DFT results

2H-MoSe2 (P63/mmc), Sr on Mo's site by HSE06 (remark: this charge state isn't settled) → nearest-neighbour distance dNN of Sr (neighbour: Se), charge -3 2.78 Å, Sr displacement from the ideal lattice site, charge state -3 0.01 Å